We ran HSE06, on the structure from r2SCAN, of the electrons alone, at long wavelengths on LiGdTi₂O₆ (space group #36) and found that its refractive index n is 2.175 and its birefringence magnitude is 0.083. We ran HSE06+D3, of the electrons alone, at long wavelengths on BSF (space group #186) and found that its refractive index n is 1.943 and its birefringence magnitude is 0.533. We ran r2SCAN, of the electrons alone, at long wavelengths on Pb₄MgS₅ (space group #87) and found that its refractive index n is 3.296 and its birefringence magnitude is 0.177. We ran r2SCAN, of the electrons alone, at long wavelengths on gallium vanadate (space group #2) and found that its refractive index n is 2.486 and its birefringence magnitude is 0.219. When MgGa₆Al₅Nb₃O₂₄ (space group #8) is calculated with r2SCAN, of the electrons alone, at long wavelengths, the refractive index n is 2.038 and the birefringence magnitude is 0.452. We ran HSE06, on the structure from r2SCAN+U, of the electrons alone, at long wavelengths on La₂Gd₂Cu₂MnO₁₀ (space group #14) and found that its refractive index n is 2.319 and its birefringence magnitude is 0.175. When Ti₅WO₁₃ (space group #2) is calculated with HSE06, of the electrons alone, at long wavelengths, the refractive index n is 2.387 and the birefringence magnitude is 0.114. When YWMoO₆ (space group #149) is calculated with HSE06, on the structure from r2SCAN, of the electrons alone, at long wavelengths, the refractive index n is 2.348 and the birefringence magnitude is 0.519.